Computed values

Compound & Space group & Case & Functional & Remark & Result \\
\hline
SnO2 (amorphous) & - & one Ne atom, at the minimum-energy site of one simulation cell, centre 1.49 Å from the closest atom of the guest-free glass, closest contact Ne···O = 2.38 Å & rev-vdW-DF2 on r2SCAN+rVV10 geometries & not checked against measurements; a learned potential made the glass; bonds of the glass change & energy of solution from the gas phase (negative if energetically favourable) 0.94 eV \\
a-InGaZnO4 at a low density of 4.75 g/cm³ & - & In atom (neighbours O at 2.09, 2.11, 2.14, 2.14 and 2.29 Å; nearest metal Ga at 3.08 Å; 3.05 Å from the defect) at an O vacancy with two H 3.0 Å away (charge +1; as H2; the missing O was bonded to 1 Ga and 2 Zn; the metals nearest to the vacant site are Ga at 1.8 Å, Zn at 2.6 Å, Zn at 2.8 Å, In at 3.1 Å and Ga at 3.7 Å) & HSE06 on r2SCAN geometries & not checked against measurements; a learned potential made the glass; the structure isn't a minimum in HSE06; this method's Ga and In couplings were 30 to 70% too small in two measured radicals; the isotropic part lacks core polarization; this form is never the stable one in HSE06 & a_iso(¹¹⁵In) -17.0 MHz; principal ¹¹⁵In hyperfine coupling constant of least magnitude -13.8 MHz; principal ¹¹⁵In hyperfine coupling constant of intermediate magnitude -17.8 MHz; largest-magnitude eigenvalue of the In-115 hyperfine matrix -19.3 MHz \\
a-In–Ga–Zn–O with cation ratio In:Ga:Zn = 1:3:6 & - & Zn atom (neighbours O at 1.90, 1.91, 1.92 and 2.33 Å; nearest metal Zn at 2.76 Å; 2.14 Å from the defect) at an O vacancy (charge +2; the missing O was bonded to 1 Ga and 3 Zn; nearest metals Zn at 2.0 Å, Zn at 2.1 Å, Zn at 2.1 Å, Ga at 2.5 Å and Zn at 3.2 Å) & LAK ΔSCF on r2SCAN geometries & not checked against measurements; a learned potential made the glass; without the cell's charged background, about 0.2 eV higher per unit of positive charge & Zn 2p core-level shift (CLS) from the mean Zn binding energy in the pristine film 0.08 eV \\
the aqueous cleavage of the Ge-H bond of GeH(SiH3)2-H (a cluster model of SiGe) by water (helped by NH3) & - & 3 further explicit waters, etchant at 1 mol/L, direct path with no adduct & ωB97M-V/SMD//B3LYP-D4 & this method missed its lab check; ωB97M-V's barriers for Ge and SiGe are far above those from measured etch rates & ΔG‡ at 25 °C (maximum rise in G from the reactants or any prior minimum) 146.5 kJ mol⁻¹; log10(k_Eyring/s⁻¹) per bond at 25 °C with 1 mol/L etchant -12.9; log_10 of the per-bond second-order Eyring rate constant (M⁻¹ s⁻¹) at 25 °C in the dilute limit -12.9 \\
h-BN & - & beryllium-aluminum pair (Be_B–Al_B), at the measured lattice, charge 0, spin 1/2, about C1 symmetry, nucleus: N with 2 B at 1.42 Å and 1 Al at 1.77 Å, 2.7 Å from the atom with the most spin & r2SCAN on HSE06 geometries & in a test radical the isotropic part was over 25% off the all-electron value & isotropic part of the nitrogen-14 hyperfine tensor 8.34 MHz; nitrogen-14 anisotropic hyperfine parameter (A∥ − a)/2 3.85 MHz \\
a-Ga2O3 & - & O atom (bonded to 3 Ga; 2.99 Å from the defect) at an O vacancy holding two H (charge +2; as one H on metal and a hydroxyl; the missing O was bonded to 3 Ga; nearest metals Ga at 1.9 Å, Ga at 2.3 Å, Ga at 2.5 Å, Ga at 2.7 Å and Ga at 2.9 Å) & r²SCAN & such values missed their lab check; a learned potential made the glass & ¹⁷O quadrupole coupling C_Q (eQV_zz/h) 5.79 MHz; asymmetry parameter η of the electric field gradient tensor 0.42 \\
wurtzite AlN & P63mc, No. 186 & oxygen-lithium pair (O_N–Li_Al), q = +1, S = 1, approx. Cs point group & r2SCAN on HSE06 geometries & - & total aluminum spin population 0.00 electrons; total lithium spin population 0.07 electrons; total nitrogen spin population 1.92 electrons; total oxygen spin population 0.00 electrons \\
Zn2SiO4 (amorphous) & - & reaction Si-O + NH3 → Si-NH2 + H-O of one molecule with one Si-O bond, one typical bond, r(Si–O) = 1.61 Å, CN(attacked Si) = 4 O, CN(leaving O) = 1 Si + 2 Zn, θ at O = 108°, 143° relative to the bond & rev-vdW-DF2 on r2SCAN+rVV10 geometries & the same calculation in r2SCAN+rVV10 missed its lab check on reaction energies; a learned potential made the glass; other bonds change too; the search is unsure in glasses with a metal; the attacked bond doesn't fully break & ΔrE relative to the infinitely separated molecule and glass, negative if exoergic 1.05 eV \\
reaction Rh(CH2CHCHCH2)(Cp)* → Rh(cyclo[CCHCHCHCH])(CH2CHCHCH2)* + H* on Rh(211) precovered with 11.2 H per nm² & - & slab cell with a surface area of 1.78 nm² & harmonic transition-state theory on rev-vdW-DF2 & this method missed its lab check on clean surfaces' barriers; may be too fast, as any rise to the separated fragments isn't counted & base-10 logarithm of the forward reaction rate constant in s⁻¹ at 200 °C 8.2; base-10 logarithm of the forward reaction rate constant in s⁻¹ at 300 °C 9.0; base-10 logarithm of the forward reaction rate constant in s⁻¹ at 400 °C 9.6; log10 of the reactive sticking probability at 300 °C, assuming no blocking by the layer 0.0 \\
sapphire (Al2O3) & - & silver substituting for aluminum (Ag_Al), q = 0, S = 1, approximate C3 symmetry & PBEsol on HSE06 geometries & - & total silver spin population 0.77 electrons; total aluminum spin population 0.01 electrons; total oxygen spin population 1.22 electrons \\
NbAl3 & I4/mmm, No. 139 & D0₂₂, uniaxial tension along [100], other stresses relaxed & PBEsol & - & true stress σ at a tensile strain of 13.8% 21.7 GPa; true stress σ at a tensile strain of 14.5% 21.8 GPa \\
OsSi & Pm-3m, No. 221 & freestanding 3.09-nm-thick (100)-oriented thin film, 21-atomic-layer slab with two Si-terminated surfaces & RPBE on rescaled r2SCAN geometries & not checked against measurements & formation energy per atom relative to the bulk compound at 0 K (chemical potential of excess atoms taken from silicon in the diamond structure) 0.100 eV/atom; surface energy per nominal area at 0 K (excess atoms referenced to diamond-cubic Si) 1.91 J/m² \\
As on Mo's site in free-standing monolayer 2H-MoS2 & - & - & HSE06 & such sites, shapes and spins missed their lab check & net spin magnetic moment (q = -1) 0.0 μ_B; nearest-neighbour As–S distance in charge state -1 2.41 Å; net Bader charge of As in the -1 charge state 1.12 e; net spin magnetic moment (q = -2) 1 μ_B; nearest-neighbour As–S distance in charge state -2 2.45 Å; net Bader charge of As in the -2 charge state 1.07 e \\
amorphous InZnO_x (In/Zn = 1/3) & - & O atom (neighbours Zn at 1.88 Å (which has 4 O), Zn at 1.95 Å (4 O), Zn at 1.96 Å (4 O)), defect-free quenched configuration #5 & r²SCAN & not checked against measurements; a learned potential made the glass & O 1s BE shift (initial state only) vs. mean O BE of the defect-free film -0.25 eV \\
Si3N4 layer on the (111) surface of silicon & - & N vacancy (charge +1; 4.2 Å into the amorphous Si3N4 from the interface; nearest its centre are Si at 1.3 Å, Si at 1.7 Å and N at 2.4 Å) in a stack & PBEsol on HSE06 geometries & atoms' shifts narrowly missed their lab check; one small model of the interface; atoms move off their sites & initial-state ΔBE(N 1s) due to the defect (single atom, higher ΔBE of 2 site types 3.3 Å from defect center) 0.85 eV; initial-state contribution to the defect-induced N 1s binding-energy shift of an atom 3.4 Å from the defect's center -0.01 eV; initial-state contribution to the defect-induced Si 2p binding-energy shift of an atom 3.4 Å from the defect's center 1.24 eV; initial-state contribution to the defect-induced N 1s binding-energy shift of an atom 3.5 Å from the defect's center 0.60 eV \\
Cd-S hydrolysis step in acidic wet etching of CdS (modeled by the Cd(OH)(H2O)2-SH cluster) with aqueous H3O⁺ & - & hydrolysis in 1 M etchant with 3 extra explicit solvent waters & ωB97M-V/SMD//B3LYP-D4 & this method missed its lab check; the metal has fewer neighbors than in many solids, so may react far more easily than its film; the metal may hold too few waters; ωB97M-V's barriers on metals are below measured ones & ΔG‡ at 25 °C (maximum rise in G from the reactants or any prior minimum) 53.2 kJ mol⁻¹; log10(k_Eyring/s⁻¹) per bond at 25 °C with 1 mol/L etchant 3.5 \\
β-Si3N4 & P63/m, No. 176 & vacancy-hafnium pair (V_N–Hf_Si), charge -2, spin 1/2, on the N site with 3 Si at a mean 1.74 Å, about Cs symmetry, nucleus: Si with 4 N at 1.71 to 1.75 Å, 5.2 Å from the atom with the most spin, mean of 2 alike & DD-PBE0 on HSE06 geometries & the isotropic part lacks core polarization & isotropic part of the ²⁹Si hyperfine tensor -4.93 MHz; silicon-29 dipolar hyperfine coupling constant (A∥ − A_iso)/2 -0.42 MHz \\
[Co(SO4)(OH)(H2O)4] in water & - & octahedral, singlet, ligand bound by 1 sulfuryl O; ligand, in any protonation state: sulfate & ωB97M-V/SMD//B3LYP-D4 with no outer waters & - & Co IAO atomic charge 1.47 e; net charge on the SO4 ligand from IAO population analysis -1.51 e; net IAO charge on coordinated hydroxide -0.55 e; mean IAO partial charge on the H₂O ligands 0.15 e; max q_IAO(H) 0.447 e \\
wurtzite-type Ga0.67Sc0.33N(0001) capacitor with Hf-terminated HfN(111) electrodes at zero bias & - & thickness: 8 cation planes, alloy ordering: zigzag chains of the minority cation, electrodes: B1 HfN strained to the film, domain state: single & r2SCAN+rVV10 & not checked against measurements & lower principal misfit strain in the electrode fitted to the film (+ tensile, − compressive) 3.6 %; maximum in-plane principal strain applied to the electrode to match the film (positive for tension) 3.6 % \\
amorphous InGaO_x (In/Ga = 2/1) & - & O atom (bonded to 2 In and 2 Ga at 1.93 to 2.20 Å), defect-free quenched configuration #5 & HSE06 on r2SCAN geometries & such values missed their lab check; a learned potential made the glass & ¹⁷O quadrupole coupling C_Q (eQV_zz/h) 1.29 MHz \\
Pr-doped Pbcn HfO2 (6.25 cat.% Pr) with compensating O vacancies on 1.56% of O sites & - & fully relaxed, single Hf30Pr2O63 SQS & PBEsol & not checked against measurements & energy referenced to the polar Pca21 structure 76.6 meV per formula unit \\
hydroxylated (-111) surface of monoclinic HfO2 with 2.3 terminal OH/nm² and 2.3 bridging OH/nm² & - & band of the antisymmetric Hf-O stretch of O bonded to three Hf and Mo (mixed with the Hf-O stretch of O bonded to Hf and Mo; Mo-O stretch of O bonded to three Hf and Mo; one mode per cell) at the reacting site after the step O-H* + MoO2Cl2 → O-MoO2Cl* + HCl, 1.3 nm² per periodic cell & PBEsol & not checked against measurements; the product may have lower forms; less sure, as it couples to atoms that were held & out-of-plane IR intensity per cell 1.0 km/mol \\
a-In–Ga–Zn–O with cation ratio In:Ga:Zn = 5:1:3 & - & O atom (of a hydroxyl; neighbours Ga at 1.97 Å (which has 4 O), In at 2.16 Å (5 O), Zn at 2.35 Å (5 O); H at 0.994 Å; 0.99 Å from the defect) at interstitial H (charge +1; as a hydroxyl; nearest metals Ga at 2.3 Å, In at 2.5 Å, Ga at 2.8 Å, In at 2.9 Å and Zn at 3.0 Å) & LAK ΔSCF on r2SCAN geometries & a learned potential made the glass; includes a lasting rearrangement of the glass; without the cell's charged background, about 0.2 eV higher per unit of positive charge & O 1s core-level shift (CLS) from the mean O binding energy in the pristine film 1.87 eV \\
shorted capacitor of monoclinic (P21/c) Hf0.5Zr0.5O2 (001) between RuAl(110) electrodes & - & 8 cation planes thick, ordered alloy, clamped to the polar phase's lattice, twofold axis a along the polar phase's long axis, CsCl-type RuAl strained to fit the film, abrupt single-domain model & RPBE on r2SCAN+rVV10 geometries & not checked against measurements & excess energy over the otherwise identical capacitor with a polar film -85 meV per formula unit; areal interface-plus-field energy relative to the polar capacitor -0.11 J/m² \\